First-principles data

Task: estimate the GFN1-xTB (tight binding) result for zinc-blende BP (under biaxial strain of +2.4% in the (001) plane, other dimensions fixed).
Answer: energy relative to the unstrained structure 16.19 meV atom⁻¹ and average in-plane stress (tensile positive) 8.570 GPa

Q: What does PET-OMat-S (machine-learned potential) give for MnNi3 (space group P4/mmm) (+0.8% uniaxial strain along [001])?
A: The energy relative to the unstrained structure is 0.350 meV atom⁻¹ and the uniaxial stress (+ tensile, − compressive) is 1.303 GPa.

Q: What does BLYP give for wurtzite HgTe (space group P63mc) (+1.2% biaxial strain in the (11-20) plane)?
A: The energy relative to the unstrained structure is 1.718 meV atom⁻¹ and the average in-plane stress (tensile positive) is 0.586 GPa.

Task: estimate the DFT-LDA result for Pb3S2Se (space group P-3m1) (+0.8% biaxial strain in the (0001) plane).
Answer: energy relative to the unstrained structure 0.767 meV atom⁻¹ and average in-plane stress (tensile positive) 0.638 GPa

Q: What does PET-OMat-S (machine-learned potential) give for bronze-phase O2Ti (under biaxial strain of +1.6% in the (001) plane, other dimensions fixed)?
A: The energy relative to the unstrained structure is 8.112 meV atom⁻¹ and the average in-plane stress (tensile positive) is 6.370 GPa.

Q: What does MACE-MPA-0 (machine-learned potential) give for LaMn2Si2 (space group I4/mmm) (uniaxially strained by +1.5% along [110])?
A: The energy relative to the unstrained structure is 1.757 meV atom⁻¹ and the uniaxial stress (+ tensile, − compressive) is 2.119 GPa.

Task: estimate the PET-OMat-S (machine-learned potential) result for cubic O3SrTi ((110) biaxial strain, ε = +2%).
Answer: energy relative to the unstrained structure 10.15 meV atom⁻¹ and average in-plane stress (tensile positive) 6.420 GPa

Q: What does PET-OMat-S (machine-learned potential) give for AlBP2 (space group P3m1) ((0001) biaxial strain, ε = +1%)?
A: The energy relative to the unstrained structure is 2.118 meV atom⁻¹ and the average in-plane stress (tensile positive) is 2.053 GPa.

Task: estimate the PET-OMat-S (machine-learned potential) result for O4TaTi (space group Pmn2_1) (under biaxial strain of +2% in the (100) plane, other dimensions fixed).
Answer: energy relative to the unstrained structure 11.45 meV atom⁻¹ and average in-plane stress (tensile positive) 7.190 GPa

Task: estimate the PET-OMat-S+D3(BJ) (machine-learned potential) result for CdS4Zn3 (space group P3m1) (under biaxial strain of +3% in the (0001) plane, other dimensions fixed).
Answer: energy relative to the unstrained structure 17.59 meV atom⁻¹ and average in-plane stress (tensile positive) 4.219 GPa

Q: What does Stillinger-Weber (force field) give for CdZn2S2Se (space group P3m1) (-1.2% biaxial strain in the (0001) plane)?
A: The energy relative to the unstrained structure is 2.870 meV atom⁻¹ and the average in-plane stress (tensile positive) is -1.714 GPa.

Q: What does SevenNet-l3i5+D3(BJ) (machine-learned potential) give for In2SeTe (space group Cm) ([001]–[010] shear strain: +2.25%)?
A: The energy relative to the unstrained structure is 0.699 meV atom⁻¹ and the τ_shear is 0.307 GPa.

Q: What does PET-OMAD-S (machine-learned potential) give for AlB2 (space group P6/mmm) ((10-10) biaxial strain, ε = +0.75%)?
A: The energy relative to the unstrained structure is 1.444 meV atom⁻¹ and the average in-plane stress (tensile positive) is 3.478 GPa.

Q: What does PET-OMat-S (machine-learned potential) give for Fe6NiPt (space group P4/mmm) (+1.5% strain along the [110] axis, no transverse cell relaxation) (remark: doubtful: it relaxed to a cell whose proportions differ from the given one's by over 8%)?
A: The energy relative to the unstrained structure is 1.642 meV atom⁻¹ and the uniaxial stress (+ tensile, − compressive) is 2.798 GPa.

Q: What does r2SCAN+D3(BJ) give for Sb2SeTe2 (space group R3m) (uniaxially strained by +1% along [11-20])?
A: The energy relative to the unstrained structure is 0.539 meV atom⁻¹ and the uniaxial stress (+ tensile, − compressive) is 0.570 GPa.

Q: What does DFT (PBEsol) give for berlinite (AlPO4) (space group P3221) (-3% uniaxial strain along [11-20])?
A: The energy relative to the unstrained structure is 2.382 meV atom⁻¹ and the uniaxial stress (+ tensile, − compressive) is -1.586 GPa.